[r²SCAN+rVV10] Ag1 Te2 Tm1 (space group #113), absolute temperature 300 K: median free path of the heat carriers = 34 nm, median phonon group velocity (heat-carrying modes) = 1.6 km/s, median heat-carrier lifetime = 20 ps
[r²SCAN+U] BaMn2O(PO4)2 (space group C2), at 600 K: median free path of the heat carriers = 5.3 nm, median phonon group velocity (heat-carrying modes) = 2.5 km/s, median heat-carrier lifetime = 2.4 ps
[DFT-r2SCAN] S5 U2 Zr1 (space group #62), absolute temperature 300 K: median free path of the heat carriers = 41 nm, median phonon group velocity (heat-carrying modes) = 2.1 km/s, median heat-carrier lifetime = 17 ps
[DFT-r2SCAN] calcium peroxide (space group #15), absolute temperature 300 K: median free path of the heat carriers = 14 nm, median phonon group velocity (heat-carrying modes) = 3.5 km/s, median heat-carrier lifetime = 3.7 ps
[DFT-r2SCAN] Na2 O6 Pt1 Te1 (space group #163), absolute temperature 300 K: median free path of the heat carriers = 35 nm, median phonon group velocity (heat-carrying modes) = 2.8 km/s, median heat-carrier lifetime = 11 ps
[r²SCAN+rVV10] In1 Se3 Si1 (space group #162), absolute temperature 300 K: median free path of the heat carriers = 53 nm, median phonon group velocity (heat-carrying modes) = 2.4 km/s, median heat-carrier lifetime = 20 ps
[DFT-r2SCAN] Cu3 Gd3 Sb4 (space group #220), absolute temperature 600 K: median free path of the heat carriers = 19 nm, median phonon group velocity (heat-carrying modes) = 2.2 km/s, median heat-carrier lifetime = 6.9 ps
[r²SCAN+U] Cl3 Fe1 K1 (space group #62), absolute temperature 300 K: median free path of the heat carriers = 6.9 nm, median phonon group velocity (heat-carrying modes) = 2.0 km/s, median heat-carrier lifetime = 3.3 ps
[DFT-r2SCAN] thorium nitride chloride (space group #129), absolute temperature 600 K: median free path of the heat carriers = 5.7 nm, median phonon group velocity (heat-carrying modes) = 2.6 km/s, median heat-carrier lifetime = 2.9 ps
[DFT-r2SCAN] Ca2 Mg1 Mn1 Se4 (space group #10), absolute temperature 600 K: median free path of the heat carriers = 6.5 nm, median phonon group velocity (heat-carrying modes) = 2.4 km/s, median heat-carrier lifetime = 2.5 ps
[r²SCAN+U] Ba1 F5 Mn1 (space group #19), absolute temperature 300 K: median free path of the heat carriers = 6.3 nm, median phonon group velocity (heat-carrying modes) = 1.9 km/s, median heat-carrier lifetime = 3.0 ps
[DFT-r2SCAN] Cr3Si-type Mo3Pt, absolute temperature 600 K: median free path of the heat carriers = 11 nm, median phonon group velocity (heat-carrying modes) = 2.3 km/s, median heat-carrier lifetime = 4.7 ps
[DFT-r2SCAN] HZO (space group #109), absolute temperature 600 K: median free path of the heat carriers = 18 nm, median phonon group velocity (heat-carrying modes) = 3.3 km/s, median heat-carrier lifetime = 4.4 ps
[r²SCAN+U] Ba1 Cr1 F5 (space group #19), absolute temperature 600 K: median free path of the heat carriers = 4.3 nm, median phonon group velocity (heat-carrying modes) = 2.1 km/s, median heat-carrier lifetime = 2.0 ps
[r²SCAN+U] Al1 Fe1 O6 Y2 (space group #14), absolute temperature 300 K: median free path of the heat carriers = 64 nm, median phonon group velocity (heat-carrying modes) = 4.0 km/s, median heat-carrier lifetime = 13 ps
[r²SCAN+rVV10] indium monosulfide (space group #160), absolute temperature 300 K: median free path of the heat carriers = 77 nm, median phonon group velocity (heat-carrying modes) = 1.8 km/s, median heat-carrier lifetime = 39 ps
[r²SCAN+rVV10] As1 Ga1 Se1 Si1 (space group #156), absolute temperature 300 K: median free path of the heat carriers = 150 nm, median phonon group velocity (heat-carrying modes) = 2.5 km/s, median heat-carrier lifetime = 48 ps
[DFT-r2SCAN] NdAlGe2O7 (space group P21/c), at 600 K: median free path of the heat carriers = 29 nm, median phonon group velocity (heat-carrying modes) = 3.3 km/s, median heat-carrier lifetime = 6.4 ps
[r²SCAN+rVV10] K1 Nd1 S2 (space group #166), absolute temperature 300 K: median free path of the heat carriers = 22 nm, median phonon group velocity (heat-carrying modes) = 2.3 km/s, median heat-carrier lifetime = 9.5 ps
[DFT-r2SCAN] isokite (CaMg(PO4)F), absolute temperature 300 K: median free path of the heat carriers = 1.9 nm, median phonon group velocity (heat-carrying modes) = 3.0 km/s, median heat-carrier lifetime = 0.75 ps
[DFT-r2SCAN] niobium dioxide (space group #2), absolute temperature 600 K: median free path of the heat carriers = 13 nm, median phonon group velocity (heat-carrying modes) = 3.3 km/s, median heat-carrier lifetime = 3.4 ps
[r²SCAN+rVV10] lithium tellurite (space group #15), absolute temperature 300 K: median free path of the heat carriers = 25 nm, median phonon group velocity (heat-carrying modes) = 2.3 km/s, median heat-carrier lifetime = 11 ps
[r²SCAN+U] V3O2F5 (space group Immm), at 600 K: median free path of the heat carriers = 37 nm, median phonon group velocity (heat-carrying modes) = 3.1 km/s, median heat-carrier lifetime = 9.6 ps
[DFT-r2SCAN] Bi1 O6 Y3 (space group #148), absolute temperature 300 K: median free path of the heat carriers = 24 nm, median phonon group velocity (heat-carrying modes) = 2.5 km/s, median heat-carrier lifetime = 8.1 ps
[DFT-r2SCAN] monoclinic Ni4B3, absolute temperature 300 K: median free path of the heat carriers = 22 nm, median phonon group velocity (heat-carrying modes) = 3.2 km/s, median heat-carrier lifetime = 6.1 ps
[DFT-r2SCAN] Chevrel-phase Mo3Te4, absolute temperature 600 K: median free path of the heat carriers = 53 nm, median phonon group velocity (heat-carrying modes) = 2.2 km/s, median heat-carrier lifetime = 25 ps
[DFT-r2SCAN] Mg6GeO8 (space group Fm-3m), at 600 K: median free path of the heat carriers = 19 nm, median phonon group velocity (heat-carrying modes) = 5.1 km/s, median heat-carrier lifetime = 3.3 ps
[DFT-r2SCAN] F7 La1 Si1 (space group #14), absolute temperature 300 K: median free path of the heat carriers = 13 nm, median phonon group velocity (heat-carrying modes) = 2.7 km/s, median heat-carrier lifetime = 4.7 ps
[r²SCAN+rVV10] BaMg2Sb2 (space group P-3m1), at 600 K: median free path of the heat carriers = 22 nm, median phonon group velocity (heat-carrying modes) = 1.9 km/s, median heat-carrier lifetime = 12 ps
[DFT-r2SCAN] magnesium iodate (space group #4), absolute temperature 300 K: median free path of the heat carriers = 24 nm, median phonon group velocity (heat-carrying modes) = 2.3 km/s, median heat-carrier lifetime = 9.6 ps
[r²SCAN+rVV10] Sr2CaAs2 (space group Ibam), at 600 K: median free path of the heat carriers = 2.2 nm, median phonon group velocity (heat-carrying modes) = 1.9 km/s, median heat-carrier lifetime = 1.3 ps
[DFT-r2SCAN] Cr2 S4 V1 (space group #12), absolute temperature 600 K: median free path of the heat carriers = 30 nm, median phonon group velocity (heat-carrying modes) = 3.5 km/s, median heat-carrier lifetime = 7.8 ps